Calculated properties

Task: estimate the DFT (r2SCAN) result for SrMg4Ge2 (P42/mnm, no. 136).
Answer: CIE L* 81, CIELAB a* -3, CIE 1976 b* coordinate 0.00 and CIELAB chroma 3

Task: estimate the DFT (r2SCAN) result for LaYC4 (C2/m, no. 12).
Answer: CIE L* 89, CIELAB a* -5, CIE 1976 b* coordinate 47 and CIELAB chroma 47

Q: What does DFT (r2SCAN) give for Sc6Se2S3 (C2/m)?
A: The CIE L* is 81, the CIELAB a* is -3, the CIE 1976 b* coordinate is 9 and the CIELAB chroma is 10.

Q: What does DFT (r2SCAN) give for HfNiIrGa (I-4m2)?
A: The CIE L* is 81, the CIELAB a* is -4, the CIE 1976 b* coordinate is 8 and the CIELAB chroma is 8.